Calculated properties

| Compound | Symmetry | Case | Theory | Remark | Result |
|---|---|---|---|---|---|
| In2O3 (Ia-3) with Ti on 3.12% of the In sites (9.5×10²⁰ cm⁻³) | - | periodic array of neutral dopants, site beside 6 O, at the undoped r2SCAN lattice, site symmetry 2, no spin-orbit coupling | LAK on r²SCAN geometries | not checked against measurements; another form is close in energy, and other methods may prefer it | E$_F$ relative to the CB edge (undoped host, equal number of excess electrons, jellium countercharge) 1.174 eV |
| hydroxylated m-HfO$_2$(-111) surface (OH coverage: 2.3 nm⁻² terminal, 2.3 nm⁻² bridging) | - | loss peak (mostly the O-H stretch of hydrogen-bonded OH bonded to two Hf) in the infrared difference spectrum (after less before, reacting groups only, field normal to the surface, 20 cm-1 line width) of the step O-H* + WF6 → O-WF5* + HF, lateral cell size 1.3 nm² | r²SCAN+rVV10 | such values missed their lab check in r2SCAN+rVV10; the product may have lower forms | harmonic frequency 3110 cm^-1 |
| Si dangling bond back-bonded to three Si atoms near the HfSiO$_4$/Si(001) interface | - | 0.6 Å into the Si from interface 1, the upper (001) face of Si against HfSiO4, total charge 0, reaction: Si• + HF → Si-F + H | LC-ωPBE + transition-state theory with a kT/h prefactor | one path at one site in one model; the released atom ends up bonded, not free; more than one step, with one saddle converged; not checked against measurements | log10 of the forward rate constant (s⁻¹) from the ZPE-corrected barrier at 125 °C -0.4; log10 of the forward rate constant (s⁻¹) from the ZPE-corrected barrier at 400 °C 5.3; log10 of the reverse-reaction rate per second with zero-point vibrational energy correction, 125 °C 5.8; log10 of the reverse-reaction rate per second with zero-point vibrational energy correction, 400 °C 9.0 |
| wurtzite aluminum nitride | - | iridium substitutional on aluminum | HSE06 | a charge may not be stable | lowest charge state that is stable -4 e |
| β-Si$_3$N$_4$(0001) terminated with 6.0 NH$_2$ and 6.0 NH groups per nm² | - | reaction N-Si(SiCl3)Cl2* + NH3 → N-Si(SiCl3)Cl(NH2)* + HCl (co-reactant's ligand exchange; following N-H* + Si2Cl6 → N-Si(SiCl3)Cl2* + HCl; the grafted Si is bonded to one NH of the surface; SiCl3 = trichlorosilyl), 1.50 nm² slab cell | r²SCAN+rVV10 | - | length of the newly formed Si-N bond in the product 1.70 Å |
| gas-phase dissociative ionization e⁻ + CoCp(CO)(NH3) → Co(CO)(NH3)⁺ + Cp + 2 e⁻ | - | - | ωB97M-V//ωB97X-D3(BJ) | not checked against measurements; a ground state's spin is unsure | reaction threshold energy from thermochemistry at 0 K 8.58 eV |
| gas-phase dissociative electron attachment e⁻ + MoO(NMe2) → MoO + NMe2⁻ | - | - | PBE0-D3(BJ)//ωB97X-D3(BJ) | not checked against measurements | reaction threshold energy from thermochemistry at 0 K 3.12 eV |
| an extra Cu atom in amorphous Nb2O5 | - | charge +2, mean over cells | DD-PBE0 on r²SCAN geometries | not checked against measurements; a learned potential made the glass | diffusion barrier for 10 Å of travel starting at the global-minimum site 1.21 eV |
| LaTiGe$_3$ (lanthanum titanium germanide) | P6$_3$/mmc | geometry optimized at the r²SCAN level | HSE06 | - | G/A (ballistic) across (0001) 0.257 ×10¹⁵ S/m²; G/A (ballistic) across (10-10) 0.242 ×10¹⁵ S/m²; G/A (ballistic) across (11-20) 0.243 ×10¹⁵ S/m²; G/A (ballistic) across (10-11) 0.239 ×10¹⁵ S/m² |
| HfI4 adsorbed on a free monolayer of MoS2 | - | coverage 0.72 per nm², intact | rev-vdW-DF2//r²SCAN+rVV10 | not checked against measurements | adsorbate binding energy E$_b$ (more negative = stronger binding) -0.55 eV |
| Ca/Nb co-substituted Pca2₁ HfO$_2$ (Ca on 3.12% of cation sites, Nb on 6.25% of cation sites) | - | zero stress, single Hf$_{29}$Nb$_2$CaO$_{64}$ SQS, single domain, axis 1 ∥ long axis, axis 3 ∥ P (fluorite reference) | PBEsol | not checked against measurements | piezoelectric coefficient e$_{33}$ -1.30 C/m2; piezoelectric coefficient e$_{31}$ -1.66 C/m2; piezoelectric coefficient e$_{32}$ -1.44 C/m2; piezoelectric coefficient e$_{15}$ -0.22 C/m2; piezoelectric coefficient e$_{24}$ 0.73 C/m2 |
| amorphous Ta$_2$O$_5$ with 4.7 OH/nm² | - | full inhibitor layer of aniline (bound by aniline + OH* → C6H6N* + H2O), surface cell area 1.27 nm², 3.9 molecules nm⁻² | r²SCAN+rVV10 | one patch of a glass that a learned potential made; the full layer is unfavourable at 200 °C and 100 Pa; the slab has a lower form | E$_{HOMO}$ − E$_{vac}$ of the slab -4.81 eV; vacuum-referenced conduction band minimum (CBM) of the slab -3.19 eV |
| [Ru(H$_2$O)$_6$]³⁺ in aqueous solution | - | S = 1/2 state in an octahedral environment | ωB97M-V/SMD//B3LYP-D4 with no outer waters | - | energy of the highest occupied molecular orbital -10.667 eV; energy of the lowest unoccupied molecular orbital (which may be diffuse) -1.834 eV; continuum solvation energy -1990.6 kJ mol⁻¹; dipole moment about the center of mass 0.03 D |
| reorganized amorphous SiO$_2$ surface with free OH sites after HF adsorption to a coverage of 0.7 nm⁻² | - | lateral cell area of 1.45 nm² | r²SCAN+rVV10 | a rebuilt layer, which a real surface needn't reach; one patch of a glass that a learned potential made | mean Bader charge before modification of surface O bonded to 1 H of the added atoms -1.66 e; mean atoms-in-molecules (AIM) Bader charge after the modification for surface O having 1 added H in its coordination shell -1.46 e; average backbond length to Si before the modification for surface O bound to 1 of the added H (intact backbonds only) 1.668 Å; average backbond length to Si after the modification for surface O bound to 1 of the added H (intact backbonds only) 1.639 Å |
| a-InGaZnO$_4$ at a low density of 5.24 g/cm³ | - | O atom (bonded to 1 In and 2 Ga; 3.04 Å from the defect) at interstitial H (charge -1; as a hydroxyl; nearest metals Ga at 2.3 Å, Zn at 2.6 Å, Ga at 2.7 Å, Ga at 3.0 Å and In at 3.6 Å) | HSE06 on r²SCAN geometries | such values missed their lab check; a learned potential made the glass; metals trap two of the electrons, and in HSE06 such forms are almost never as stable as charge +1 | ¹⁷O quadrupolar coupling constant C_Q 5.30 MHz |
| the intermediate in the aqueous cleavage of the In-Sb bond of InCl2(H2O)-SbH2 (a cluster model of InSb) by water | - | 3 further explicit waters, in pure water, hydrolysis; at this point: with the bond whole and no new group other than water on the metal | ωB97M-V/SMD//B3LYP-D4 | - | WBI of the In–Sb bond to the leaving group 0.48; IAO-derived charge of the indium center 1.18 e; IAO charge q(Sb) of the leaving atom 0.53 e |
| reaction Ru(C2H5)Cp(CO)2* → Ru(C2H5)Cp(CO)* + CO* on Ru(0001) precovered with 5.0 C2H5 per nm² | - | simulation cell of 1.59 nm² in the surface plane | rev-vdW-DF2 | the layer rearranges into a higher form than its reference, and a lower one may exist; the search may have missed a lower arrangement of the layer | breaking Ru-C bond distance at the TS 2.73 Å; magnitude of the imaginary vibrational wavenumber at the saddle point, slab kept rigid 186 cm^-1; q$_{Bader}$(ads) at the TS -0.89 e; ZPE correction to the forward barrier -0.03 eV |
| gaseous WCl2(NH2) | - | name: amidodichlorotungsten | ωB97X-D3(BJ) | - | W–Cl distance (center to ligand) 2.280 Å; tungsten–nitrogen distance 1.916 Å; ∠Cl–W–Cl 125 °; ∠Cl–W–N 118 ° |
| the reaction SiI* → I* + Si* on Si-terminated C54-TiSi2(111) | - | - | r²SCAN+rVV10//rev-vdW-DF2 | not checked against measurements; the surface itself rearranges | ΔE of reaction with adsorbates at infinite separation -0.22 eV |
| gas-phase reaction Al(CH3)F2 → Al(CH3)F + F | - | - | optB88-vdW//PBE0-D3(BJ) | not checked against measurements | enthalpy change for the reaction at 298 K 658.5 kJ mol⁻¹ |
| rutile (110) TiO$_2$/SiO$_2$ SL | - | 1 and 1 cation planes in turn, stress-free, space group Pmm2 | PBEsol | not checked against measurements | wavenumber of the lowest-lying optic mode at the Brillouin-zone centre (24-atom cell, no LO–TO splitting) 90 cm^-1; highest zone-centre optical phonon frequency in the 24-atom cell without LO-TO splitting 893 cm^-1 |
| C on the Si site at the (111) twin boundary in MnP-type NiSi | - | solute on the roomiest Si site, 1.14 nm² of boundary per solute atom | r2SCAN | not checked against measurements; the solute relaxes over 1 Å off that site | ΔE$_{seg}$ from a substitutional site in bulk NiSi (negative = attractive) -0.43 eV |
| gas-phase reaction Al(CH3CH(CH2)CH3)2(EtCp) → Al(cyclo[C(CH2)CHCHCHCH])(CH3CH(CH2)CH3)2 + CH3 | - | - | a collision-limit estimate on PBE0-D3(BJ) with Lindemann falloff | not checked against measurements | log₁₀ k$_{ub}$ (s⁻¹), upper bound at T = 300 °C and p(N$_2$) = 100 Pa -8.9 |
| reaction SiCl$_2$CH$_2$CHCH$_2$* → CH$_2$CHCH$_2$* + SiCl$_2$* on Ni-terminated δ-Ni$_2$Si(100) (axes b < a < c) | - | - | RPBE//rev-vdW-DF2 | not checked against measurements | ΔE of reaction with adsorbates at infinite separation 0.29 eV |
| amorphous Al2O3 with 7.2 OH per nm² | - | MoCl5 adsorbed on a full inhibitor layer of benzenethiol (bound by PhSH + OH* → C6H5S* + H2O; 2.7 per nm²), 1.11 nm² cell | rev-vdW-DF2//r²SCAN+rVV10 | not checked against measurements; one patch of a glass that a learned potential made; the slab has a lower form | adsorption energy for molecular (undissociated) adsorption, negative if favorable -1.49 eV |
| an isolated pair of neutral Al and Nb atoms | - | lowest electronic state found, positive if the Nb end is positive | scalar-relativistic r²SCAN | - | dipole moment at a separation of 1.1 Å 2.12 D; dipole moment at a separation of 1.2 Å 2.34 D; dipole moment at a separation of 1.3 Å 2.62 D; dipole moment at a separation of 1.4 Å 3.35 D; dipole moment at a separation of 1.5 Å 3.28 D; dipole moment at a separation of 1.6 Å 3.09 D |
| zinc-blende GeSi | F-43m | H on Ge's site | r2SCAN | - | shortest H–Si bond length, q = -2 1.49 Å; displacement of H from the lattice site in charge state -2 1.21 Å |
| reaction Ir(cyclo[CH2CHCHCHCHCH])(EtCp)* → Ir(EtCp)* + cyclo[CH2CHCHCHCHCH]* on Ir(111) | - | - | r²SCAN+rVV10//rev-vdW-DF2 | this method puts whole depositions too far uphill | ΔE of reaction with adsorbates at infinite separation -1.00 eV |
| Si-terminated hexagonal MoSi$_2$(10-11) with adsorbed SiBr$_2$I | - | - | rev-vdW-DF2 | the surface itself rearranges; some starts fell apart, so it may be short-lived | net QTAIM charge on the adsorbate -0.32 e; change in work function due to adsorption of one adsorbate per 1.07 nm² -0.26 eV; largest harmonic frequency of the adsorbed species 414 cm^-1 |
| TlBi2 | P6/mmm | r2SCAN structure | PBEsol | without dispersion, so weakly bound layers or chains may lie too far apart; the lattice has imaginary phonons at 295 K in one or more functionals | ρλ along the a axis at constant λ 11.7 ×10⁻¹⁶ Ω m²; ρλ along the c axis at constant λ 8.69 ×10⁻¹⁶ Ω m²; product of bulk resistivity and electron mean free path ρ$_{0λ}$ (constant λ, conductivity averaged over directions) 10.5 ×10⁻¹⁶ Ω m² |
| wurtzite GaN co-doped with Li (8.33% of cation sites) and Hf (16.7% of cation sites) | - | cell and ions relaxed to zero stress, one Ga$_{36}$Hf$_8$Li$_4$N$_{48}$ SQS cell, single ferroelectric domain | r2SCAN | not checked against measurements | elastic stiffness C$_{11}$ 284 GPa; elastic stiffness C$_{12}$ 122 GPa; elastic stiffness C$_{13}$ 102 GPa; elastic stiffness C$_{33}$ 258 GPa; elastic stiffness C$_{44}$ 78 GPa |
| wurtzite AlN co-doped with Mg (16.7% of cation sites) and Zr (16.7% of cation sites) | - | film orientation (0001), +3% biaxial strain, single quasi-random Al$_{32}$Mg$_8$Zr$_8$N$_{48}$ supercell, mono-domain | r2SCAN | not checked against measurements | piezoelectric coefficient e$_{33}$ 3.31 C/m2; piezoelectric coefficient e$_{31}$ -0.55 C/m2; piezoelectric coefficient e$_{15}$ -0.09 C/m2; e$_{31}$,f -2.92 C/m2 |